interstitial hydrogen near the interface of a HfO$_2$/SiO$_2$ stack on Si$_{0.75}$Ge$_{0.25}$(001) strained to the Si lattice (0.6 Å into the amorphous SiO2 from interface 4, the lower (001) face of Si0.75Ge0.25 against SiO2, bonded to 2 Si at charge +1, bonded to 1 Si at charge -1) was studied in HISS (remark: one site in one model; a lower state of another sort isn't counted; its depth differs with its charge; the same calculation in HSE06 missed its lab check), where its transition level above valence band of Si0.75Ge0.25 (+1/0) equals 0.29 eV and its transition level above valence band of Si0.75Ge0.25 (0/-1) equals 1.02 eV.
interstitial H near the interface of pseudomorphic Si on Si0.75Ge0.25(001) (Si$_{0.75}$Ge$_{0.25}$ side of interface 1, 8.2 Å in, coordinated by 2 Si when charged +1 and by 1 Si when charged -1) was studied in r2SCAN (remark: one site in one model; a metastable level in HSE06; the same calculation in HSE06 missed its lab check), where its transition level above valence band of Si0.75Ge0.25 (+1/0) equals 0.46 eV and its transition level above valence band of Si0.75Ge0.25 (0/-1) equals 0.17 eV.
Within TASK, an O vacancy near the interface of SiO2 on Si0.75Ge0.25(001) strained to Si (0.7 Å into the amorphous SiO2 from interface 2, at a site bonded to 2 Si) (remark: one site in one model; one charge is only metastable; the same calculation in HSE06 missed its lab check) is found to have a transition level above valence band of Si0.75Ge0.25 (+2/+1) of -0.59 eV, a transition level above valence band of Si0.75Ge0.25 (+2/0) of -1.47 eV and a transition level above valence band of Si0.75Ge0.25 (+1/0) of -2.35 eV.